Simulation summary

| Formula | Symmetry | Method | Result |
|---|---|---|---|
| CaEuO₄B | #62 | r²SCAN | magnetic polarization J 0.75 T |
| Ti5P3 | P63/mcm | r²SCAN | magnetic polarization J 0.10 T; P(E_F) 22 % |
| Mn6TaO12 | R-3 | r²SCAN+U | magnetic polarization J 1.33 T; P(E_F) 100 % |
| KPu2O7 | Cmmm | r²SCAN | magnetic polarization J 0.21 T; P(E_F) 100 % |
| SrCa7Mn6Cr2O23 | P1 | r²SCAN+U | magnetic polarization J 0.16 T |
| Sr₄Fe₃IrO₁₂ (strontium iron iridium oxide) | #83 | r²SCAN+U | magnetic polarization J 0.34 T |
| K₂Cu(C₂O₄)₂·4H₂O | #14 | r²SCAN+U+rVV10 | magnetic polarization J 0.042 T |
| AgV₂P₄O₁₄ | #2 | r²SCAN+U | magnetic polarization J 0.14 T |
| (NH₄)₃KCu₂Cl₈·4H₂O | #81 | r²SCAN+U+rVV10 | magnetic polarization J 0.053 T |
| Ba₃PdAs (barium palladium arsenide) | #14 | r²SCAN+rVV10 | magnetic polarization J 0.048 T; P(E_F) 55 % |
| UHSeI | #160 | r²SCAN+rVV10 | magnetic polarization J 0.24 T |
| K₂TlMnCl₈ (potassium thallium manganese chloride) | #2 | r²SCAN+U+rVV10 | magnetic polarization J 0.14 T |